{"compound": "O vacancy near the interface of m-HfO₂(001) on a-SiO₂", "system": "distance from interface 2 into m-HfO₂: 0.8 Å, site bonded to 2 hafnium atoms", "method": "HISS", "remark": "one site in one model; a lower state of another sort isn't counted; the same calculation in HSE06 missed its lab check", "Fermi level above the monoclinic HfO₂ VBM at which charge states +2 and +1 have equal formation energy [eV]": 4.23}